Simulation summary

According to GGA-PBE, monoclinic GeIrTe in P2₁/c has a density of 10.50 g/cc, a formation energy ΔEcp relative to the most competing phases of -121 meV per atom and an atomisation energy per atom of 4.89 eV/atom. According to GGA-PBE, orthorhombic VPbOF₅ in Ima2 has a net magnetic moment μ of 0.0 μ_B/atom.